Computed values

formula & case & functional & remark & ⁶⁷Zn quadrupolar coupling constant C_Q [MHz] \\
\hline
a-InGaZnO₄ & Zn atom (bonded to 4 O at 1.92 to 2.08 Å), no defects, quench #7 & r²SCAN with semicore states & such values missed their lab check; a learned potential made the glass & 18.5 \\